zinc-blende gallium(III) arsenide, silicon-for-gallium substitution, in the q = +1 charge state | r²SCAN (remark: such values missed their lab check, which had only other elements; one k-point can split like atoms by about 0.3 eV) | mean initial-state Ga 2p binding energy shift of 11 atoms at 4.0 Å from the defect centre, relative to the pristine crystal: 0.30 eV
aluminum vacancy diffusion along the Σ3(111)[1-10] STGB in CsCl-structured RhAl | GGA-PBEsol (remark: not checked against measurements) | segregation energy referenced to the identical defect in bulk RhAl (negative values favor segregation): -0.93 eV